1. AlN(10-10), with one F on each top Al and one H on each top N, etch step *Al + *NH2 + HBr(g) → *Al-Br + NH3(g) (HBr turning NH2 into NH3; once the site has reacted with 1 HBr), 0.93 nm² cell: r2SCAN+rVV10 (remark: not checked against measurements; other bonds change too; the reference surface relaxed to a lower form) reaction energy ΔE at the most favourable site found (isolated reactants to isolated products) 0.50 eV
2. Nb (Im-3m, cubic), interstitial O paired with Ta substituting for Nb, 108-site supercell: PBEsol on rescaled r2SCAN geometries (remark: not checked against measurements; only an order of magnitude, with no vibrational entropy) log10 of the equilibrium association constant K = [XY]/([X][Y]) in dilute solution at 100 °C (pair and free-solute concentrations per host atom) 1.3, log10 of the equilibrium association constant K = [XY]/([X][Y]) in dilute solution at 400 °C (pair and free-solute concentrations per host atom) 1.1
3. RhSi (Pnma), added P atom, having taken the site of one Si, which it pushed off: r2SCAN meta-GGA (remark: may depend on the cell's size; probably only metastable against splitting into two defects) displacement of the P atom from the nearest ideal Si lattice site 0.22 Å
4. monoclinic (P21/c) ZrO2 with Ba on 3.12% of the cation sites and Mo on 3.12% of the cation sites, stress-free, one quasi-random Zr30BaMoO64 cell: r2SCAN+rVV10 mean atomic charge of Ba from Bader analysis 1.53 e, mean atomic charge of Zr from Bader analysis 2.68 e, mean atomic charge of Mo from Bader analysis 2.84 e, mean atomic charge of O from Bader analysis -1.32 e
5. α-phase Ga2O3 (space group R-3c) with 6.25% of the Ga atoms replaced by Hf (2.6×10²¹ cm⁻³), periodic array of neutral dopants, at the undoped r2SCAN lattice, no spin-orbit coupling: TASK on r2SCAN geometries (remark: the same calculation in HSE06 missed its lab check) Fermi energy referenced to the VBM 6.387 eV, optical effective mass of electrons m*_opt 0.595 m_e, bare plasma energy 2.45 eV
6. ordered Mg0.25Zn0.75Se (P-43m, cubic), Mo-on-Mg substitution (MoMg), an ordered alloy: DD-RSH-CAM PL band width W(300 K) for hole capture by the 0 state 0.38 eV
7. polar orthorhombic (Pca21) HfO2 with Ba on 6.25% of the cation sites and compensating vacancies on 3.12% of the O sites, (001) film at 0% biaxial strain, one quasi-random Hf30Ba2O62 cell, uniform polarization reversal with oxygen crossing the cation planes, through Pbcm: r2SCAN+rVV10 (remark: this method missed its lab check; real films switch at far lower fields) intrinsic coercive field from max. dE/dP along the path, forward switching 18.1 MV/cm, intrinsic Ec from the steepest slope of the path (backward) 17.8 MV/cm
8. a shorted capacitor of wurtzite Al0.67Sc0.33N (0001) between Ti-ended TiN(111) electrodes, 8 cation planes thick, ordered alloy with zigzag chains of the rarer cation, rock-salt TiN strained to fit the film, abrupt single-domain model, with Ta in place of the metal of the electrode's first plane at its top interface, polarized toward the top interface: TASK on r2SCAN+rVV10 geometries (remark: not checked against measurements; the electrode is strained by up to 5.6%) Ez in the film (+z along the out-of-plane polarization) 5.5 MV/cm
9. initially clean diamond(100)-(2×1) with symmetric dimers after adsorption of 15.8 Cl atoms per nm², removal of one surface atom as CCl2(g), 1.01 nm² cell: r2SCAN+rVV10 (remark: not checked against measurements; a rebuilt layer, which a real surface needn't reach; an upper bound; r2SCAN+rVV10's magnetism here may be an artefact) ΔE_removal at the most favorable site found, with any ligands drawn from the surface 6.43 eV
10. Ta(CH3O)4N(ads) → Ta(CH3O)3N(ads) + CH3O(ads) on ε-TaN(10-11) (N termination): r2SCAN+rVV10//rev-vdW-DF2 (remark: this method puts whole depositions too far uphill) reaction energy with each species adsorbed separately -1.20 eV
11. gaseous SnHBr3, name: tribromohydridotin: binary-encounter-Bethe (BEB) theory on G0W0 levels//ωB97X-D3(BJ) (remark: not checked against measurements) kiz (Maxwellian, Te = 2 eV) 4.8e-16 m³/s, kiz (Maxwellian, Te = 3 eV) 4.2e-15 m³/s, kiz (Maxwellian, Te = 5 eV) 2.8e-14 m³/s, kiz (Maxwellian, Te = 10 eV) 1.4e-13 m³/s
12. a-SiO2 on a-InGaZnO4 (model 2), O atom (bonded to 1 Zn at 2.03 Å and 2 In at 2.09 to 2.10 Å; 2.6 Å from the defect's centre; 3.1 Å into the amorphous InGaZnO4 from the interface) at a Ga vacancy with added H (charge 0; 1.3 Å into the amorphous InGaZnO4 from the interface) in a stack: HSE06 hybrid DFT (remark: one small model of the interface; includes a wider rearrangement of the stack; atoms move off their sites) O IAO charge (ground state) -0.96 e